At the r2SCAN meta-GGA level, a (0 0 1)-oriented scheelite-type NaO4I surface [I41/a, no. 88] (11.7 Å thick) shows a surface formation energy of 0.3 J/m².

According to SevenNet-0 (machine-learned potential), the (11-20) surface of ZrNbCN [R3m] (9.6 Å film) has a surface formation energy of 2.1 J/m².

At the DFT (PBEsol) level, the (110) surface of TiRhCoAl [P4mm] (8.5 Å film) shows a surface formation energy of 1.9 J/m².

According to DFT (PBE), a (10-10)-oriented NaSrP surface [P-62m, no. 189] (13.3 Å thick) has a surface formation energy of 0.7 J/m².

According to DFT (PBEsol), a (1 1 0) slab of dilithium metasilicate (Li2SiO3) [Cmc21, no. 36] (4.7 Å thick) has a surface formation energy of 1.0 J/m².

At the PET-MAD-S 1.6 (machine-learned potential) level, a (0 1 0)-oriented HfMoAs4 surface [Cm, no. 8] (8.4 Å thick) shows a surface formation energy of 1.6 J/m².

According to DFT-LDA, a (1 1 0) slab of calcium bromide chloride (CaBrCl) [P2/m, no. 10] (7.1 Å thick) (remark: doubtful: it includes the strain energy of another functional's geometry) has a surface formation energy of 0.4 J/m².

At the DFT (PBEsol) level, a (0 1 0)-oriented ordered TaGe0.5Si1.5 surface [Amm2, no. 38] (7.0 Å thick) shows a surface formation energy of 2.3 J/m².

According to PET-MAD-S 1.6 (machine-learned potential), a (1 1 0)-oriented SnPtTe4 surface [Imma, no. 74] (5.7 Å thick) has a surface formation energy of 0.3 J/m².

According to PET-OMat-S (machine-learned potential), a (0 1 0) slab of titanium monosilicide (TiSi) [Cmmm, no. 65] (10.3 Å thick) has a surface formation energy of 1.0 J/m².

At the PBEsol+D3(BJ) level, a (1 1 0) slab of gold (Au) [Fm-3m, no. 225] (4.3 Å thick) (remark: doubtful: it includes the strain energy of another functional's geometry) shows a surface formation energy of 2.5 J/m². In experiments on Au (fcc, Fm-3m), the mean surface energy is 1.4 J/m².

According to PET-MAD-S 1.6+D3(BJ) (machine-learned potential), a (11-20)-oriented wurtzite beryllium selenide surface (3.7 Å thick) has a surface formation energy of 0.6 J/m².

At the r2SCAN meta-GGA level, a (1 0 0)-oriented Ru2Cu3Al5 surface [C2/m, no. 12] (18.2 Å thick) shows a surface formation energy of 2.2 J/m².

According to r2SCAN meta-GGA, a (11-20) slab of millerite (nickel sulphide) (9.4 Å thick) (remark: doubtful: it includes the strain energy of another functional's geometry) has a surface formation energy of 0.7 J/m².

According to DFT (PBE), the (010) surface of AgAlSSe [Cc] (12.5 Å film) has a surface formation energy of 0.3 J/m².

At the DFT-LDA level, a (10-10)-oriented CoNiSi4 surface [R-3m, no. 166] (4.4 Å thick) (remark: doubtful: it includes the strain energy of another functional's geometry) shows a surface formation energy of 2.1 J/m².

At the DFT (PBE) level, a (0 1 0) slab of mohite (dicopper tin trisulfide) (17.5 Å thick) shows a surface formation energy of 0.4 J/m².

At the r2SCAN meta-GGA level, a (10-10)-oriented HfZr2CN2 surface [P-3m1, no. 164] (8.4 Å thick) (remark: doubtful: it includes the strain energy of another functional's geometry) shows a surface formation energy of 2.8 J/m².

According to PBEsol+D3, a (1 0 0)-oriented ordered Ga0.8Al0.2Sb surface [Imm2, no. 44] (6.5 Å thick) (remark: doubtful: it includes the strain energy of another functional's geometry) has a surface formation energy of 0.7 J/m².

According to DFT-LDA, a (0 0 1)-oriented MoAlB MAB phase surface (6.2 Å thick) (remark: doubtful: it includes the strain energy of another functional's geometry) has a surface formation energy of 3.2 J/m².

At the DFT (PBEsol) level, a (11-20)-oriented ordered Cd0.5Zn0.5Se surface [P3m1, no. 156] (8.2 Å thick) shows a surface formation energy of 0.3 J/m².

According to rev-vdW-DF2, a (0001)-oriented α-gallium sesquioxide surface [R-3c, no. 167] (6.7 Å thick) (remark: doubtful: it includes the strain energy of another functional's geometry) has a surface formation energy of 1.2 J/m².

According to DFT (PBE), a (1 1 0)-oriented ordered Zr0.5Ti0.5Si2 surface [F222, no. 22] (4.3 Å thick) has a surface formation energy of 1.7 J/m².

According to AM05, a (11-20)-oriented ordered Ga0.8Al0.2P surface [R3m, no. 160] (7.7 Å thick) (remark: doubtful: it includes the strain energy of another functional's geometry) has a surface formation energy of 0.8 J/m².